With r2SCAN+rVV10, we obtain for cadmium incorporated on the zinc sublattice (Cd_Zn) (6-fold site) in ZrNiZn₃ (P1̄, #2) (1 out of 18) an electronic DOS in a window of about ±0.4 eV centered on the Fermi energy of 0.528 states/eV per atom.

With HISS, we obtain for Ti2AlC MAX phase (P63/mmc) an electronic DOS in a window of about ±0.4 eV centered on the Fermi energy of 0.256 states/eV per atom.

Calculations on Hf₃Si₂ (P4/mbm, #127) with r2SCAN yield an electronic DOS in a window of about ±0.4 eV centered on the Fermi energy of 0.621 states/eV per atom.

With rev-vdW-DF2+U+SOC, we obtain for gadolinium incorporated on the lanthanum sublattice (Gd_La) (14-fold site) in La₃Ir₂ (R3̄, #148) (1 out of 18) an electronic DOS in a window of about ±0.4 eV centered on the Fermi energy of 0.778 states/eV per atom, a total magnetic moment per cell of 7.189 Bohr magnetons, a largest local spin magnetic moment μ_spin of 6.884 Bohr magnetons and a maximum magnitude of the site-projected orbital moment of 0.007 Bohr magnetons.

With r2SCAN, we obtain for nine-layer rhombohedral barium ruthenium trioxide an electronic DOS in a window of about ±0.4 eV centered on the Fermi energy of 0.587 states/eV per atom.

With HSE06, we obtain for MnP-type palladium monosilicide an electronic DOS in a window of about ±0.4 eV centered on the Fermi energy of 0.223 states/eV per atom.

Calculations on O substituting for N (site 5 of 5) in Ga4Al2N5As (P3m1) (1 in 15) with MN15-L yield an electronic DOS in a window of about ±0.4 eV centered on the Fermi energy of 0.140 states/eV per atom.

With vdW-DF-C09, we obtain for calcium incorporated on the tantalum sublattice (Ca_Ta) (site 1 of 2) in 4Hb-tantalum(IV) sulfide (P6₃/mmc, #194) (1 out of 12) an electronic DOS in a window of about ±0.4 eV centered on the Fermi energy of 0.481 states/eV per atom.

With LDA, we obtain for a neutral vacant tungsten site (Va_W) (site 1 of 2) in W₂Mo₃AlN₆ (P3m1, #156) (48 atoms/cell) an electronic DOS in a window of about ±0.4 eV centered on the Fermi energy of 0.488 states/eV per atom.

Calculations on a neutral vacant carbon site (Va_C) in Sc₃CAs (Cmcm, #63) (30 atoms/cell) with r2SCAN+SOC yield an electronic DOS in a window of about ±0.4 eV centered on the Fermi energy of 0.704 states/eV per atom.

With WC, we obtain for a neutral Al-on-Au antisite (next to 4 Al, 6 Au, 3 Mg and 1 Sc) in MgScAu4Al2 (R-3m) (32-atom cell) an electronic DOS in a window of about ±0.4 eV centered on the Fermi energy of 0.374 states/eV per atom.

Calculations on a neutral vacant indium site (Va_In) in ordered InTa₀.₅Nb₀.₅N₂ (P6̄m2, #187) (32 atoms/cell) with r2SCAN yield an electronic DOS in a window of about ±0.4 eV centered on the Fermi energy of 0.278 states/eV per atom.

Calculations on TiSn2TaS8 (P2/m) with rev-vdW-DF2 yield an electronic DOS in a window of about ±0.4 eV centered on the Fermi energy of 0.258 states/eV per atom.

With r2SCAN, we obtain for germanium incorporated on the aluminum sublattice (Ge_Al) in MnIr₃Al₂ (P3̄m1, #164) (1 out of 12) an electronic DOS in a window of about ±0.4 eV centered on the Fermi energy of 0.276 states/eV per atom, an electron spin polarization in an energy window around EF of 59.33 % and a largest local spin magnetic moment μ_spin of 3.853 Bohr magnetons.

With HSE06, we obtain for Pt₃Ni₄Ge₄ (P3m1, #156) an electronic DOS in a window of about ±0.4 eV centered on the Fermi energy of 0.314 states/eV per atom.

With HSE06, we obtain for tantalum incorporated on the titanium sublattice (Ta_Ti) in D022 titanium trialuminide (1 out of 9) an electronic DOS in a window of about ±0.4 eV centered on the Fermi energy of 0.312 states/eV per atom.